DFT results

Q: What does r²SCAN give for Ba₂CuGa₅ (Cmcm)?
A: The colour CIELAB (L*) is 77, the colour CIELAB (a*) is 1, the colour CIELAB (b*) is 0.00 and the colour CIELAB (C*) is 1.

Task: estimate the r²SCAN result for Sc₃Ni₂PdGa₃ (P6̄2m).
Answer: colour CIELAB (L*) 79, colour CIELAB (a*) -7, colour CIELAB (b*) 5 and colour CIELAB (C*) 9

Task: estimate the r²SCAN+rVV10 result for Ti₂TaS₆ (P3̄1m).
Answer: colour CIELAB (L*) 70, colour CIELAB (a*) -6, colour CIELAB (b*) 16 and colour CIELAB (C*) 17

Q: What does r²SCAN give for Ti₃PdN (Pm3̄m)?
A: The colour CIELAB (L*) is 78, the colour CIELAB (a*) is -6, the colour CIELAB (b*) is 6 and the colour CIELAB (C*) is 8.

Q: What does r²SCAN give for TiRhPtZn (F4̄3m)?
A: The colour CIELAB (L*) is 72, the colour CIELAB (a*) is 5, the colour CIELAB (b*) is -7 and the colour CIELAB (C*) is 8.

Task: estimate the r²SCAN result for SrCa₂Pt₉ (R3̄m).
Answer: colour CIELAB (L*) 84, colour CIELAB (a*) -2, colour CIELAB (b*) 6 and colour CIELAB (C*) 6

Q: What does r²SCAN give for Nb₂Cr (I4/mmm)?
A: The colour CIELAB (L*) is 83, the colour CIELAB (a*) is -1, the colour CIELAB (b*) is 2 and the colour CIELAB (C*) is 2.

Q: What does r²SCAN give for NiZnBi (P2₁/m)?
A: The colour CIELAB (L*) is 81, the colour CIELAB (a*) is 2, the colour CIELAB (b*) is 7 and the colour CIELAB (C*) is 7.

Q: What does r²SCAN give for Y₂IrPt₃Ge₄ (P4̄m2)?
A: The colour CIELAB (L*) is 75, the colour CIELAB (a*) is 3, the colour CIELAB (b*) is 8 and the colour CIELAB (C*) is 8.

Q: What does r²SCAN give for Ba₂Ag₃Au (Fmmm)?
A: The colour CIELAB (L*) is 78, the colour CIELAB (a*) is 1, the colour CIELAB (b*) is 3 and the colour CIELAB (C*) is 3.

Q: What does r²SCAN+rVV10 give for Ba₂Sn₂Sb₂As (C2/m)?
A: The colour CIELAB (L*) is 71, the colour CIELAB (a*) is 0.00, the colour CIELAB (b*) is -8 and the colour CIELAB (C*) is 8.

Q: What does r²SCAN give for Pt15CuZn4 (P4/mmm)?
A: The colour CIELAB (L*) is 85, the colour CIELAB (a*) is -1, the colour CIELAB (b*) is 4 and the colour CIELAB (C*) is 4.

Task: estimate the r²SCAN result for ScCoNiSn (F4̄3m).
Answer: colour CIELAB (L*) 77, colour CIELAB (a*) 4, colour CIELAB (b*) 11 and colour CIELAB (C*) 11

Task: estimate the r²SCAN result for La3Mg3IrAu2 (P-62m).
Answer: colour CIELAB (L*) 80, colour CIELAB (a*) 5, colour CIELAB (b*) 9 and colour CIELAB (C*) 11

Task: estimate the r²SCAN result for Mg8AuGa2 (C2/m).
Answer: colour CIELAB (L*) 90, colour CIELAB (a*) -1, colour CIELAB (b*) -1 and colour CIELAB (C*) 1

Task: estimate the r²SCAN result for La₃Pd₂PtSn₃ (P6̄2m).
Answer: colour CIELAB (L*) 77, colour CIELAB (a*) 1, colour CIELAB (b*) 1 and colour CIELAB (C*) 2